Simulation summary

polar orthorhombic (Pca21) Hf0.5Zr0.5O2 with Ge on 6.25% of the cation sites, (001) film at -1% biaxial strain, one quasi-random Hf15Zr15Ge2O64 cell, uniform polarization reversal through the tetragonal structure by DFT-r2SCAN (remark: the same calculation in r2SCAN+rVV10 missed its lab check; real films switch at far lower fields) -> intrinsic coercive field from the maximum slope of the switching path, forward 8.3 MV/cm, E_c (intrinsic, max. path slope, backward) 10.3 MV/cm
Ce-doped polar orthorhombic Hf0.5Zr0.5O2 (Pca2₁) with Ce on 18.8% of cation sites, σ = 0, Hf13Zr13Ce6O64 SQS (one configuration), homogeneous P reversal through P4_2/nmc by DFT-PBEsol (remark: the same calculation in r2SCAN+rVV10 missed its lab check; real films switch at far lower fields) -> intrinsic coercive field from the maximum slope of the switching path, forward 6.2 MV/cm, E_c (intrinsic, max. path slope, backward) 5.5 MV/cm
polar o-ZrO2 with 3.12% of the cations replaced by Mg and 1.56% of the O sites left vacant as compensation, biaxially strained (-3%) (001) film, single Zr31MgO63 SQS, coherent polarization reversal by exchange of the polar and nonpolar spacer layers by r2SCAN+rVV10 (remark: this method missed its lab check; real films switch at far lower fields) -> intrinsic coercive field from the maximum slope of the switching path, forward 11.3 MV/cm, E_c (intrinsic, max. path slope, backward) 8.3 MV/cm
yttrium-doped wurtzite Al0.75Sc0.25N (8.33% of cation sites), (0001) film with ε_xx = ε_yy = -3% in the film plane, one Al32Sc12Y4N48 SQS supercell, all dipoles reversed together via the layered hexagonal structure by DFT-r2SCAN (remark: the same calculation in r2SCAN+rVV10 missed its lab check; real films switch at far lower fields) -> intrinsic coercive field from the maximum slope of the switching path, forward 39.9 MV/cm, E_c (intrinsic, max. path slope, backward) 39.0 MV/cm